low cristobalite (silica) / vdW-DF / ΔE relative to P3221 14.57 meV per atom
selenium (Se) (space group Pbam, No. 55) / DFT (LDA) (remark: doubtful: it includes the strain energy of another functional's geometry) / ΔE relative to P3221 74.26 meV per atom